Computed values

When CsY(SeO3)2 (Pa-3) (at 300 K) is calculated with r²SCAN, the cubic forces at classical thermal displacements percent of harmonic is 17, the four phonon percent of heat carrying phonons scattering is 19 and the tunnelling percent of conductivity is 29.
We ran r²SCAN on double perovskite LiNd2O6Os (300 K) and found that its cubic forces at classical thermal displacements percent of harmonic is 16, its four phonon percent of heat carrying phonons scattering is 7 and its tunnelling percent of conductivity is 9.
We ran r²SCAN on orthorhombic iron monoboride (Cmcm) (600 K) and found that its cubic forces at classical thermal displacements percent of harmonic is 20, its four phonon percent of heat carrying phonons scattering is 7 and its tunnelling percent of conductivity is 1.
We ran r²SCAN on monoclinic KNdO3Pd (C2/m) (300 K) and found that its cubic forces at classical thermal displacements percent of harmonic is 18, its four phonon percent of heat carrying phonons scattering is 9 and its tunnelling percent of conductivity is 7.
We ran r²SCAN on α-niobium oxyphosphate (600 K) and found that its cubic forces at classical thermal displacements percent of harmonic is 18, its four phonon percent of heat carrying phonons scattering is 23 and its tunnelling percent of conductivity is 9.
We ran r²SCAN+rVV10 on tetradymite-type Bi2SeTe2 (R-3m) (300 K) and found that its cubic forces at classical thermal displacements percent of harmonic is 19, its four phonon percent of heat carrying phonons scattering is 8 and its tunnelling percent of conductivity is 6.
When orthorhombic hafnium titanate (P2_12_12) (300 K) is calculated with r²SCAN, the cubic forces at classical thermal displacements percent of harmonic is 14, the four phonon percent of heat carrying phonons scattering is 7 and the tunnelling percent of conductivity is 11.
We ran r²SCAN on GeAs2O7 (P-1) (at 600 K) and found that its cubic forces at classical thermal displacements percent of harmonic is 20, its four phonon percent of heat carrying phonons scattering is 24 and its tunnelling percent of conductivity is 17.
When tetragonal BiGaPd2Ti2 (I-42d) (300 K) is calculated with r²SCAN, the cubic forces at classical thermal displacements percent of harmonic is 16, the four phonon percent of heat carrying phonons scattering is 4 and the tunnelling percent of conductivity is 1.
We ran r²SCAN+rVV10 on tetragonal Al2GeTe (I-42d) (300 K) and found that its cubic forces at classical thermal displacements percent of harmonic is 18, its four phonon percent of heat carrying phonons scattering is 10 and its tunnelling percent of conductivity is 1.
We ran r²SCAN on cubic BaLa2O4 (Fd-3m) (300 K) and found that its cubic forces at classical thermal displacements percent of harmonic is 16, its four phonon percent of heat carrying phonons scattering is 4 and its tunnelling percent of conductivity is 6.
When BaMn2P2 (I4/mmm) (at 600 K) is calculated with r²SCAN, the cubic forces at classical thermal displacements percent of harmonic is 27, the four phonon percent of heat carrying phonons scattering is 18 and the tunnelling percent of conductivity is 3.
We ran r²SCAN+rVV10 on tetragonal Ca4P2Te (I-42d) (300 K) and found that its cubic forces at classical thermal displacements percent of harmonic is 17, its four phonon percent of heat carrying phonons scattering is 7 and its tunnelling percent of conductivity is 15.
When LaAuSn (F-43m) (at 600 K) is calculated with r²SCAN, the cubic forces at classical thermal displacements percent of harmonic is 23, the four phonon percent of heat carrying phonons scattering is 23 and the tunnelling percent of conductivity is 6.
We ran r²SCAN+U on tetragonal NiO6RhTe (P4_2nm) (600 K) and found that its cubic forces at classical thermal displacements percent of harmonic is 19, its four phonon percent of heat carrying phonons scattering is 6 and its tunnelling percent of conductivity is 4.
We ran r²SCAN on orthorhombic Cu2O3Sr (Cmmm) (600 K) and found that its cubic forces at classical thermal displacements percent of harmonic is 29, its four phonon percent of heat carrying phonons scattering is 13 and its tunnelling percent of conductivity is 10.
When rhombohedral B2MnO6Si (R-3) (600 K) is calculated with r²SCAN+U, the cubic forces at classical thermal displacements percent of harmonic is 16, the four phonon percent of heat carrying phonons scattering is 10 and the tunnelling percent of conductivity is 9.
We ran r²SCAN on SrSnIrO6 (P-31c) (at 600 K) and found that its cubic forces at classical thermal displacements percent of harmonic is 21, its four phonon percent of heat carrying phonons scattering is 11 and its tunnelling percent of conductivity is 11.
We ran r²SCAN+U on hexagonal Mn3O8Zn2 (P6_3mc) (600 K) and found that its cubic forces at classical thermal displacements percent of harmonic is 19, its four phonon percent of heat carrying phonons scattering is 8 and its tunnelling percent of conductivity is 9.
We ran r²SCAN+rVV10 on tetragonal AgGaGeSe4 (I-4) (300 K) and found that its cubic forces at classical thermal displacements percent of harmonic is 19, its four phonon percent of heat carrying phonons scattering is 16 and its tunnelling percent of conductivity is 3.
When tetragonal zinc indium telluride (I-4) (600 K) is calculated with r²SCAN+rVV10, the cubic forces at classical thermal displacements percent of harmonic is 28, the four phonon percent of heat carrying phonons scattering is 17 and the tunnelling percent of conductivity is 5.
We ran r²SCAN on In2S3 (R-3c) (at 600 K) and found that its cubic forces at classical thermal displacements percent of harmonic is 26, its four phonon percent of heat carrying phonons scattering is 14 and its tunnelling percent of conductivity is 15.
When ferroelectric lithium tantalate (300 K) is calculated with r²SCAN, the cubic forces at classical thermal displacements percent of harmonic is 15, the four phonon percent of heat carrying phonons scattering is 7 and the tunnelling percent of conductivity is 6.
We ran r²SCAN+U on pyrochlore In2Mn2O7 (300 K) and found that its cubic forces at classical thermal displacements percent of harmonic is 13, its four phonon percent of heat carrying phonons scattering is 19 and its tunnelling percent of conductivity is 25.